Formula & System & Method & Remark & Shortest O-Ti bond length between adsorbate and surface [Å] \\
\hline
acetylacetone (enol) adsorbed on TiN(111), with a full layer of O in the places of the next N & coverage 1.08 per nm², intact & rev-vdW-DF2 & an idealized termination; at best metastable, as a reacted form is lower in r2SCAN+rVV10; a bond of the surface opens & 1.92 \\